First-principles data

[ωB97M-V//ωB97X-D3(BJ)] gaseous MgCp(tBu), name: (tert-butyl)(cyclopentadienyl)magnesium (remark: not checked against measurements): ionisation energy (vertical) = 7.76 eV, IP_ad = 6.99 eV
[r2SCAN with HSE06 band edges + a polaron self-interaction correction] ordered Mg0.125Zn0.875Se (F-43m), Sc-for-Zn substitution, ordered alloy, Wyckoff position 4b coordinated by 4 Se atoms at 2.47 Å on average, in the growth limit that minimizes the defect formation energy, with Sc and Zn chemical potentials of -2.4 and 0 eV referenced to the pure elements (remark: not checked against measurements): formation energy (charge 0, Fermi level at VBM) = 1.61 eV
[transition-state theory on r2SCAN+rVV10] hydroxylated α-Al2O3(0001), with 15.3 bridging OH per nm², reaction O-H* + GeH4 → O-GeH3* + H2 (first ligand exchange), 1.37 nm² cell (remark: this method missed its lab check on barriers): base-10 log of the elementary-step rate constant, in s⁻¹, from the adsorbed initial state at 300 °C = -6.6, base-10 log of the elementary-step rate constant, in s⁻¹, from the adsorbed initial state at 400 °C = -4.0
[r2SCAN+rVV10//rev-vdW-DF2] reaction Al(N(CH3)2)2* + CuCl* → Al(N(CH3)2)2Cl* + Cu* on Al/Cu-terminated θ-CuAl2(101) (remark: this method puts whole depositions too far uphill): reaction energy for separately adsorbed reactants and products = -0.64 eV
[CCSD(T)//ωB97X-D3(BJ)] gas-phase oxidative addition IrCp + H2O → IrHCp(OH) (remark: the same calculation in ωB97M-V missed its lab check on activation energies; strong spin-orbit coupling is left out; its basis overbinds saddles with such heavy atoms, so the barrier is probably too low): 298 K activation enthalpy for the singlet channel measured from the separated-reactant asymptote = -75.2 kJ/mol
[optB88-vdW//rev-vdW-DF2] reaction Ir(CH2CHCHCH2)(Cp)* → Ir(CH2CHCHCH2)* + (Cp)* on Ir(211) precovered with 7.7 O per nm², slab cell with a surface area of 1.82 nm² (remark: the same calculation in rev-vdW-DF2 missed its lab check on clean surfaces' barriers; the barrier may be too high, as the path starts above the reactants' lowest state; DFT didn't follow the whole path): intrinsic activation energy of the surface step, from the adsorbed reactant = 1.99 eV, E_TS relative to the gas-phase reactant = -0.37 eV
[r2SCAN+rVV10] GaN (wurtzite), Ca content 8.33% and Si content 8.33% of cation sites, (0001) thin film, -2% epitaxial strain, one Ga40Ca4Si4N48 SQS supercell, lowest unconstrained path found for ferroelectric switching of 48 f.u. (remark: not checked against measurements): ferroelectric switching barrier = 107.3 meV per formula unit
[r²SCAN] InGaZnO4 (amorphous), Zn atom (bonded to 4 O; 2.90 Å from the defect) at an O vacancy holding one H (charge -1; as H on metal; the missing O was bonded to 1 In, 1 Ga and 1 Zn; nearest metals Ga at 1.7 Å, Zn at 1.7 Å, In at 2.4 Å, Ga at 2.6 Å and In at 2.9 Å) (remark: such values missed their lab check; a learned potential made the glass; it may ionize in a larger cell; metals trap two of the electrons, and in HSE06 such forms are almost never as stable as charge +1): C_Q (e²qQ/h) of ⁶⁷Zn = 16.0 MHz, EFG asymmetry parameter η = 0.34
[r²SCAN] a-In-Ga-O (cation ratio In:Ga = 2:1), In atom (bonded to 6 O; 3.89 Å from the defect) at an O vacancy holding one H (charge +1; as H on metal; the missing O was bonded to 2 In and 2 Ga; nearest metals Ga at 2.0 Å, In at 2.0 Å, In at 2.2 Å, Ga at 2.5 Å and Ga at 3.7 Å) (remark: not checked against measurements; a learned potential made the glass; without the cell's charged background, about 0.2 eV higher per unit of positive charge; with the core hole its sign may differ): initial-state In 1s core-level shift (CLS) from the mean In binding energy in the defect-free film = 0.02 eV, initial-state chemical shift of the In 1s XPS binding energy from the same atom's defect-free value = 0.01 eV
[r2SCAN+rVV10] OH-terminated α-cristobalite SiO2(101) with 4.9 single Si-OH groups per nm², band of the O-H stretch of OH bonded to Ga (2 modes per cell) at the reacting site before the step Ga-O-H* + HfCl4 → Ga-O-HfCl3* + HCl (earlier: GaMe3 binds at O-H and loses Me as CH4, then H2O replaces the grafted group's Me with OH, releasing CH4 (twice)), 1.6 nm² per periodic cell (remark: such values missed their lab check in r2SCAN+rVV10): intensity-weighted centroid of the harmonic frequencies = 3820 cm^-1, ν_anh (Morse estimate) = 3635 cm^-1, harmonic frequency with H replaced by D = 2782 cm^-1
[HSE] ordered Hf0.5Zr0.5O2 (Pc), O monovacancy paired with a La-for-Zr substitution, O site, CN = 1 Hf + 2 Zr, ⟨d⟩ = 2.11 Å, M = 0 μB (q = -1) and 1 μB (q = -2) (remark: one charge is never the lowest (negative U); such barriers missed their lab check, and real ones can be far lower): classical barrier for electron capture at charge state -1 (configuration-coordinate diagram) = 0.05 eV, Marcus barrier for electron capture in charge state -1 = 0.06 eV
[G0W0@ωB97X-D3(BJ)//ωB97X-D3(BJ)] gaseous ZnHF, name: fluorohydridozinc: ionisation energy of occupied level 1, counted from the highest, degenerate levels grouped = 12.6 eV
[r2SCAN+rVV10] AlN (wurtzite), Ca content 25% and Ge content 25% of cation sites, zero stress, single Al24Ca12Ge12N48 SQS, homogeneous polarization switching via the nonpolar h-BN-like phase (remark: not checked against measurements): ferroelectric switching barrier = 297.1 meV per formula unit, energy of the polarization-reversed state with respect to the starting state, for a fixed dopant arrangement = 8.6 meV per formula unit, spontaneous polarization P_s (half the switched charge along c) = 119.0 μC cm⁻²
[r2SCAN+rVV10] SiMe3Cl adsorbed on fluorinated bixbyite In2O3(111), with 10.1 F per nm², 0.56 intact molecules per nm² (remark: one of several forms of this termination; at best metastable, as a reacted form is lower in r2SCAN+rVV10): substrate deformation energy E_def,sub = 0.22 eV, E(adsorbate in adsorbed geometry) − E(relaxed free adsorbate) = 0.11 eV, adsorbate-slab interaction energy, excluding deformation energies = -1.25 eV, nonlocal correlation contribution to the adsorption energy (dispersion) = -0.39 eV
[HSE06 on r2SCAN geometries] amorphous In-Ga-Zn-O (In:Ga:Zn = 2:3:1), In atom (neighbours O at 2.07, 2.12, 2.15, 2.16 and 2.44 Å; H at 2.07 Å; nearest metal Zn at 3.00 Å; 2.07 Å from the defect) at an O vacancy with one H 2.3 Å away (charge 0; as H on metal; the missing O was bonded to 2 In and 1 Ga; the metals nearest to the vacant site are Ga at 1.7 Å, In at 1.8 Å, In at 2.5 Å, Ga at 2.9 Å and Zn at 3.1 Å) (remark: a learned potential made the glass; this form is never the stable one in HSE06): atomic s spin population ρ_s in the PAW sphere = 0.013 electrons, p-electron spin moment of the atom within its PAW sphere = 0.018 electrons, d component of the site-projected spin magnetisation (PAW sphere) = 0.010 electrons
[DD-RSH-CAM] ordered Mg0.75Cd0.25Te (P-43m), interstitial Pt, atomically ordered alloy (remark: a lower state may be missing; a charge may not be stable; this method missed its lab check): maximum stable charge state = 2 e, lower limit of the stable charge states = -2 e
[TASK on r2SCAN geometries] AlN (P63mc) with C on 1.39% of the Al sites (6.7×10²⁰ cm⁻³), periodic array of neutral dopants, at the undoped r2SCAN lattice, site symmetry m, no spin-orbit coupling (remark: not checked against measurements; another form is close in energy, and other methods may prefer it): calculated ε̄_p(min) − E_V of the in-gap C p level, minority spin = 5.47 eV, calculated minority-spin C p in-gap band minimum relative to the VBM = 5.38 eV, calculated E_top of the minority-spin C p gap level − E_VBM = 5.50 eV, fractional occupation of the minority-spin C p level within the gap = 0.0 %, share on C of the minority-spin C p level in the gap = 50 %
[RPBE on rescaled rev-vdW-DF2 geometries] antimony replacing one titanium atom 1.0 Å below the silicon-terminated (021) face of C49-TiSi2, axes a < c < b, Sb shifts off its nominal site (remark: the same calculation in rev-vdW-DF2 missed its lab check on pure metals; the real surface would probably be partly covered by its own adatoms; metastable, as the impurity lies lower away from the site): ΔE_sub (Sb from SbH3(g) − 3/2 H2(g), Ti to Ti(s)) = 1.23 eV
[ωB97X-D3(BJ)] the reactant complex of the gas-phase protolysis MoO2I2 + (CH3)2NNH2 → MoO2(CH3N(CH3)NH)I + HI, singlet: S − ΣS(free reactants) at 298 K, 1 bar = -189.8 J/(mol K), Σq_Hirshfeld (atoms of reactant 1) = -0.23 e
[HSE] monoclinic ZrO2 (P21/c), Ir-for-Zr substitution, charge -2, spin 1/2, about C1 symmetry, nucleus: O with 3 Zr at 2.05 to 2.14 Å, 3.11 Å from the atom with the most spin (remark: this charge is never the stable one): principal component of A(¹⁷O) with the smallest absolute value = -1.98 MHz, principal component of A(¹⁷O) with the second-largest magnitude = -2.03 MHz, ¹⁷O A-tensor eigenvalue of largest magnitude = -4.61 MHz, core spin-polarisation contribution to A_iso(¹⁷O) = 0.43 MHz
[DLPNO-CCSD(T)/CBS//B3LYP-D4 plus ωB97M-V/SMD solvation] the aqueous cleavage of the Si-N bond of SiF3-NHBH2 (a cluster model of SiBN) by HF2⁻, 3 further explicit waters, etchant at 1 mol/L, associative path (remark: this method missed its lab check; in ωB97M-V/SMD it lies below a neighboring minimum, so is no barrier from that side): Gibbs free energy of the second transition state (H transfer) relative to the separated reactants at 25 °C = 30.8 kJ/mol, Gibbs energy of the third transition state relative to the separated reactants (Si-O forms and Si-N breaks, 25 °C) = 19.7 kJ/mol
[r2SCAN-D4/SMD//B3LYP-D4] Al silicate Al-O scission by H2O2(aq) (cluster model Al(OH)2(H2O)-OSi(OH)3, no O-O scission), microsolvated by 3 extra waters, 1 mol/L etchant, metal binds the entering ligand first (remark: this method missed its lab check; includes the metal's uptake of water; the metal may hold too few waters; forms with a further bridge, which can be much lower, were left out): third-intermediate free energy relative to infinitely separated reactants (non-water ligand added to the metal, bond still intact, T = 25 °C) = 12.8 kJ/mol, free energy of the Al–O bond-breaking transition state TS4 relative to the isolated reactants at 25 °C = 30.7 kJ/mol
[r²SCAN] PtAl2 (Fm-3m), fluorite-type structure, under a constant hydrostatic tension of 2 GPa, in tension along [100], other stresses relaxed, stress and strain counted from the hydrostatic state (remark: past the first instability in r2SCAN): deformation enthalpy at 25% elongation = 244.0 meV/atom, deformation enthalpy at 27.5% elongation = 294.1 meV/atom, deformation enthalpy at 30% elongation = 348.5 meV/atom, deformation enthalpy at 32.5% elongation = 407.3 meV/atom, deformation enthalpy at 35% elongation = 470.7 meV/atom, deformation enthalpy at 37.5% elongation = 538.0 meV/atom
[r²SCAN] amorphous In-Ga-Zn oxide (In:Ga:Zn = 3:2:1), O atom (bonded to 1 In, 1 Ga and 1 Zn; 3.33 Å from the defect) at interstitial H (charge -1; as H on metal; nearest metals In at 1.8 Å, In at 2.2 Å, Ga at 3.0 Å, Zn at 3.6 Å and In at 3.7 Å) (remark: not checked against measurements; a learned potential made the glass; usually not the lowest form at this charge; includes a lasting rearrangement of the glass; without the cell's charged background, about 0.2 eV higher per unit of positive charge; with the core hole its sign may differ): initial-state O 1s core-level shift (CLS) from the mean O binding energy in the defect-free film = 0.70 eV, initial-state chemical shift of the O 1s XPS binding energy from the same atom's defect-free value = 0.23 eV
[HSE] N vacancy with 2 H atoms added near the interface between Si3N4 and the polar faces of GaN, Ga-face (0001) GaN/a-Si3N4 interface 1, 1.5 Å into the Si3N4 (remark: one site in one model; its rebonding leaves an atom further out short of a bond; this method missed its lab check): isotropic hyperfine coupling constant A_iso of the 29Si nucleus with the most spin density, charge state 0 = -1022.8 MHz
[r2SCAN+rVV10//rev-vdW-DF2] loss of one H atom from adsorbed SiH2I2 to the surface, forming SiHI2* and H*, on Si-terminated Mo5Si3(110) (remark: not checked against measurements): reaction energy for separately adsorbed reactants and products = -0.47 eV
[r²SCAN] wurtzite ZnO (P63mc), Al on Zn's site next to Na on Zn's site, charge 0, C1 symmetry, local vibrational mode: the 6th highest of 7, in a phonon gap: KE(defect Al)/KE(mode) = 0.28, mode kinetic energy fraction on O at 1.79 Å from the defect Al atom (higher value of 2 such neighbors) = 0.15, fractional contribution to the mode's kinetic energy from the smaller contributor of 2 oxygen atoms 1.79 Å from the defect's aluminum = 0.12, kinetic energy fraction of the mode localized on a Zn atom near the defect = 0.07, kinetic energy fraction of the mode localized on a Na atom near the defect = 0.06, fractional contribution to the kinetic energy of the mode from one oxygen atom located 1.80 Å from the defect aluminum = 0.05
[HSE06 on r2SCAN geometries] amorphous In-Ga-Zn-O (In:Ga:Zn = 2:1:3), Zn atom (bonded to 3 O and 1 H; to 4 O without the defect; 1.80 Å from the defect) at an O vacancy holding one H (charge -1; as H on metal; the missing O was bonded to 2 In and 2 Zn; nearest metals Zn at 1.8 Å, Zn at 1.9 Å, In at 2.4 Å, In at 3.1 Å and Zn at 3.5 Å) (remark: such values missed their lab check; a learned potential made the glass; the structure isn't a minimum in HSE06; it may ionize in a larger cell; metals trap two of the electrons, and in HSE06 such forms are almost never as stable as charge +1): C_Q (e²qQ/h) of ⁶⁷Zn = 21.4 MHz
[r²SCAN] amorphous In-Ga-Zn-O (In:Ga:Zn = 1:1:2), O atom (bonded to 1 In and 3 Zn; 3.02 Å from the defect) at an O vacancy holding one H (charge -1; as H on metal; the missing O was bonded to 1 In, 1 Ga and 2 Zn; nearest metals In at 2.0 Å, Zn at 2.0 Å, Zn at 2.1 Å, Ga at 2.2 Å and Zn at 3.4 Å) (remark: such values missed their lab check; a learned potential made the glass; metals trap two of the electrons, and in HSE06 such forms are almost never as stable as charge +1): ¹⁷O NMR quadrupolar coupling parameter C_Q = 4.08 MHz, EFG asymmetry parameter η = 0.12
[r2SCAN on r2SCAN+rVV10 geometries] Gd dopant on the Hf site at the 180° (110) domain wall in orthorhombic Pca2_1 Hf0.5Zr0.5O2, tetragonal mode flipped across the wall, polar layers aligned, alternating cation planes along c, charge state -1, fractional position (0, 0, 0) in the non-polar parent cell, 1 defect per 74 Å² of wall, O passing through the cation plane as the wall moves (remark: not checked against measurements; depends on the cell's width; uncorrected for its images' field, which can attract the wall): overall migration barrier of the domain wall past the defect in the easier direction = 0.345 eV, overall energy barrier for the domain wall to pass the defect, harder direction = 0.396 eV
[r2SCAN molecular dynamics] hydroxylated monoclinic HfO2(-111) with 2.3 terminal OH and 2.3 bridging OH per nm², after 4.6 exchanges per nm² of OH for F, one impact of a neutral 25 eV Ar atom, normal incidence, aimed 0.1 Å from the highest Hf atom, on a line passing 1.88 Å from an F 0.6 Å above the top and 0.10 Å from an Hf 0.4 Å below the top, slab at 0 K, depths below the host's highest atom, negative above it (remark: one trajectory, not a mean): distance from the projectile to the nearest atom at 1.2 fs = 3.94 Å, distance from the projectile to the nearest atom at 7.1 fs = 3.39 Å, distance from the projectile to the nearest atom at 13 fs = 2.87 Å, distance from the projectile to the nearest atom at 18.9 fs = 2.43 Å, distance from the projectile to the nearest atom at 24.9 fs = 1.84 Å, distance from the projectile to the nearest atom at 30 fs = 1.56 Å
[r²SCAN] amorphous In-Zn oxide (In:Zn = 5:1), In atom (bonded to 5 O; 3.37 Å from the defect) at interstitial H (charge +1; as a hydroxyl; nearest metals In at 2.6 Å, In at 2.6 Å, In at 2.6 Å, In at 2.8 Å and In at 3.4 Å) (remark: such values missed their lab check, which had only other elements; a learned potential made the glass; the sign means little, as η is near 1): nuclear quadrupole interaction constant C_Q(¹¹⁵In) = -191 MHz, EFG asymmetry parameter η = 0.97